We ran r²SCAN on Sc₂AlN₃ (Pmmm, #47) and found that its K0 is 224 GPa.
When Ta₂Al (P6₃/mmc, #194) is calculated with HSE, the density of states within about 0.2 eV of the Fermi energy is 0.443 states/eV per atom.
When Be₃Hg₂Se₃Te₂ (Cm, #8) is calculated with DFT-LDA (remark: doubtful: the gap is so narrow that the bands may be inverted), the average electron effective mass is 0.10 m₀.
Experimentally, AuAl (phase not stated) has a band gap of 0 eV (metallic, no gap). We ran mBEEF on AuAl (P-6m2, #187) and found that its theoretical E_gap is 0.00 eV.